r²SCAN + T-matrix and Boltzmann transport gives a substitutional Hf impurity at the Si site in 4H-SiC (4H polytype, quasi-cubic (k) Si site, neutral, 1e20 defects/cm³, averaged over directions) (remark: this method missed its lab check) a reduction of the lattice thermal conductivity at 300 K of 69 % and an added thermal resistivity at 300 K of 5.1 m K/kW.